According to HSE06+SOC, Cs2PuCl6 (space group P-3m1) has a magnetic moment per atom of 0.4 μ_B/atom. At the PBEsol+SOC level, Mg3MnO4 (space group Pm-3m) shows a magnetic moment per atom of 0.0 μ_B/atom. According to optB86b-vdW, NbWVO9 (space group P3m1) has a magnetic moment per atom of 0.0 μ_B/atom. According to r2SCAN, eta-Mn3N2 (space group I4/mmm) has a magnetic moment per atom of 0.0 μ_B/atom. At the WC level, V2Zn3 (space group P-1) shows a magnetic moment per atom of 0.1 μ_B/atom. At the HISS level, LiSmS2 (space group R-3m) (shear strain of +2.25% between the [0001] and [11-20] directions) shows a magnetic moment per atom of 1.2 μ_B/atom. According to LDA, γ′-Ni3Al has a magnetic moment per atom of 0.1 μ_B/atom. Experiment gives it a saturation moment per atom of 0.0563 μB (magnetization measurement). According to r2SCAN, NaMnCl3 (space group R-3) (+3% biaxial strain in the (11-20) plane) has a magnetic moment per atom of 1.0 μ_B/atom.